At the DFT-PBE level, tetragonal Fe2Ga9 (I4/mmm, tetragonal) shows an atomic volume of 17.2 Å^3/atom.